A neutral lead monovacancy (V(Pb)) (next to 2 Se and 4 Te) in tetragonal Pb2SeTe (P4mm, tetragonal) (32-atom supercell, referenced to the pure elements) was studied in PET-OMAD-S (machine-learned potential), where its formation energy E_f equals 1.56 eV.
a tetragonal AsGa3P2(100) slab (I-4m2, tetragonal) (film 3.9 angstroms in thickness) was studied in PW91, where its ionization potential (IP) equals 5.22 eV.
Within WC, cubic CSi7 (P-43m, cubic) is found to have an incompressibility of 107 GPa.
Within PBE, the (11-20) surface of WMoN2 (P3m1) (7.3 Å film) (remark: doubtful: it includes the strain energy of another functional's geometry) is found to have an E_surf of 1.27 J/m².
A neutral tungsten-on-titanium antisite (W(Ti)) (site 4 of 4) in orthorhombic Ge6Ti9W (Amm2, orthorhombic) (calculated in a cell of 32 atoms) was studied in r²SCAN, where its density of electronic states g(E) within roughly 0.4 eV on either side of the Fermi level equals 0.743 states/eV per atom.
trigonal CO2 (P3_121, trigonal) was studied in r²SCAN, where its lattice parameter a equals 4.019 Å and its lattice parameter c equals 4.579 Å.
Within PBE+D3(BJ), a 2D sheet of monoclinic CuI6Ni2 (C2/m, monoclinic) (1-layer) (remark: not the ground state) is found to have a cleavage energy of 0.30 J/m².
Within revPBE, trigonal Ni2Pd (P-3m1, trigonal) is found to have a density of electronic states g(E) within roughly 0.2 eV on either side of the Fermi level of 1.649 states/eV per atom, a mean Fermi velocity ⟨vF⟩ of 2.532 10⁵ m/s, a spin polarisation of the electronic states near the Fermi level of -77.18 % and a max. atomic spin moment ms of 0.793 μB.
A neutral chlorine monovacancy (V(Cl)) in hexagonal BiClTe (P6_3mc, hexagonal) (24-atom supercell, +1.6% in-plane biaxial strain, (0001)-oriented in the ordered crystal's frame) was studied in PBE+D3(BJ) (remark: doubtful: the moment doesn't fit the electron count, so bands are partly filled on this k-mesh), where its net spin magnetization integrated over the cell equals 0.557 μB and its max. atomic spin moment ms equals 0.113 μB.
CaLaAlO4 (I4mm) was studied in rSCAN, where its computed maximum gap around the Fermi energy equals 3.458 eV and its computed E_gap (HOMO-LUMO) equals 3.458 eV.
Within revPBE+D3(BJ), a 2D sheet of rhombohedral BiSbSeTe2 (R3m, rhombohedral) (layer count 2) (remark: doubtful) is found to have an ionization potential (IP) of 4.90 eV.
A 2D sheet of I6Na2Re was studied in HSE06, where its magnetic moment per atom equals 0.33 μB per atom.